Computed values

Rb2MgHgF6 (space group No. 225) by PBEsol -> volume per atom 16 A^3/atom
L12 Fe3Ga (space group Pm-3m), +2% uniaxial strain along [110] by MACE-MPA-0 (machine-learned potential) -> elastic strain energy 1.354 meV per atom, σ (uniaxial, tension positive) 1.568 GPa